SiH2I on NiSi(111) with mixed Ni/Si termination and a dmap precoverage of 1.9 per nm², 1.54 nm² cell, dmap: 1-dimethylamino-2-propoxide by r2SCAN+rVV10//rev-vdW-DF2 (remark: the same calculation in rev-vdW-DF2 missed its lab check on clean surfaces; the layer has a lower arrangement that the search missed) => E_f [SiH4(g)/HI(g)/H2(g) reference] -1.93 eV
atomic N adsorbed on Ru(0001) precovered with 5.9 Cl per nm², 1.02 nm² cell by r2SCAN+rVV10//rev-vdW-DF2 (remark: the same calculation in rev-vdW-DF2 missed its lab check on clean surfaces) => ΔE_form (ref. NH3(g) and H2(g)) 0.24 eV, ΔE_ads relative to the clean surface (positive = weaker adsorption) 0.62 eV
Al(dmap)Cl adsorbed on Al/Cu-terminated η2-CuAl(001) (axes b < c < a), dmap: 1-dimethylamino-2-propoxide by RPBE//rev-vdW-DF2 (remark: the same calculation in rev-vdW-DF2 missed its lab check) => formation energy w.r.t. solid Al and CH4, H2O, NH3, HCl and H2 gases 2.83 eV
cyclo[C(CH3)(Si)CHCHCHCH] in the adsorbed state on the (210) facet of HfSi terminated by silicon (Miller indices for b < c < a) by optB88-vdW//rev-vdW-DF2 (remark: the same calculation in rev-vdW-DF2 missed its lab check; some starts fell apart, so it may be short-lived) => E_f [CH4(g)/SiH4(g)/H2(g) reference] 5.79 eV
one F atom replacing one O atom in amorphous Ga-Zn oxide (Ga:Zn atomic ratio 1:2), mean over sites, Fermi level at the conduction band minimum, against ½F2 and ½O2 by r²SCAN (remark: a learned potential made the glass; not checked against measurements; some of its traps are shallow in r2SCAN, and may ionise in a larger cell) => defect formation energy E^f[X^q] for q = -1 0.43 eV
cyclo-C(CH3)CH2CH2CH2CH2_ads at the Rh(100) surface by optB88-vdW//rev-vdW-DF2 (remark: the same calculation in rev-vdW-DF2 missed its lab check) => ΔE_form (ref. CH4(g) and H2(g)) 3.70 eV
O interstitial near the SiO2/4H-SiC(11-20) interface, 3.5 Å into the amorphous SiO2 from interface 1, bonded to 1 O + 1 Si at charge +1, bonded to 2 Si at charge -2, Fermi level at the VBM of 4H-SiC, against O2 molecules by r²SCAN (remark: one site in one model; not converged with the cell's size; its depth differs with its charge; not checked against measurements) => E^f (q = -2) 2.54 eV
tungsten substituting for gallium near the interface of amorphous Al2O3 on amorphous InGaZnO4, 0.6 Å into the amorphous InGaZnO4 from interface 2, at a site bonded to 5 O, Fermi level at the VBM of amorphous InGaZnO4, against bcc W and α-Ga by HSE (remark: one site in one model; an unsure charge correction; a hybrid's energy for a metal is a doubtful reference; not checked against measurements) => E^f (q = +2) -5.07 eV